Calculations on the Co impurity on the (0001) surface of hexagonal ruthenium (Ru) in P6_3/mmc, hexagonal (Co substituting for a surface Ru atom at the foot of the close-packed A step (square microfacet), one per 8.1 Å of step, unreconstructed vicinal (01-19) surface, alternating A and B steps, mean terrace width 10.5 Å) with GGA-PBEsol yield a local magnetic moment on Co of 0.9 Bohr magnetons.
With r²SCAN, we obtain for the Co_Cu + N_i defect complex in cubic copper (Cu) in Fm-3m, cubic (cell with 108 lattice sites, defect–defect distance 4.03 Å, 1 bridging host atom, N 6-fold coordinated to Cu) (remark: a lower filling of the d orbitals may be missing) a local magnetic moment on Co of 1.87 Bohr magnetons and a local magnetic moment on N of 0.00 Bohr magnetons.